Simulation summary

## freestanding (111)-oriented monoclinic HfO<sub>2</sub> (P21/c) thin film with a thickness of 5 cation layers, 2×1 cell, bare
r²SCAN+rVV10 results
remark: not checked against measurements
mean cation Bader charge in cation layer 1 (counted from the surface, mean of both faces): 2.62 e
mean cation Bader charge in cation layer 2 (counted from the surface, mean of both faces): 2.65 e
mean cation Bader charge in cation layer 3 (counted from the surface, mean of both faces): 2.65 e

## a free-standing (110) film of 6 cation layers cut from tetragonal (P42/nmc) ZrO2, indexed on a 3.6 × 3.6 × 5.2 Å cell, at +3% biaxial strain, bare, held to its symmetry
r²SCAN+rVV10 results
remark: not checked against measurements; keeps its phase only while its symmetry is held
mean cation Bader charge in cation layer 1 (counted from the surface, mean of both faces): 2.61 e
mean cation Bader charge in cation layer 2 (counted from the surface, mean of both faces): 2.67 e
mean cation Bader charge in cation layer 3 (counted from the surface, mean of both faces): 2.67 e

## substrate-free Hf<sub>0.5</sub>Zr<sub>0.5</sub>O<sub>2</sub> film with a thickness of 8 cation layers, cut parallel to the (011) plane of the polar Pca21 crystal, polar axis c, Hf and Zr in alternate planes, with 1 × (NH2⁻ added on the positive face and H⁺ added on the negative face) per 37 Å² cell
r²SCAN+rVV10 results
remark: not checked against measurements
mean cation Bader charge in cation layer 1 (counted from the polarization's positive face): 2.59 e
mean cation Bader charge in cation layer 2 (counted from the polarization's positive face): 2.65 e
mean cation Bader charge in cation layer 3 (counted from the polarization's positive face): 2.66 e
mean cation Bader charge in cation layer 4 (counted from the polarization's positive face): 2.66 e
mean cation Bader charge in cation layer 5 (counted from the polarization's positive face): 2.67 e
mean cation Bader charge in cation layer 6 (counted from the polarization's positive face): 2.67 e